First-principles data

clean Mo(110), surface Mo atom (bonded to 10 Mo, and to Si of the adsorbate; level with the adsorbate-free surface's top heavy atom) beside reacted SiMe3Cl (split into C3H9Si (on Mo) and Cl (on Mo)), adsorbate coverage of 0.89 per nm² | r2SCAN on r2SCAN+rVV10 geometries (remark: other products may be lower) | ground-state Bader charge of Mo: 0.05 e | final-state Bader charge of Mo, including the core-hole charge: -0.41 e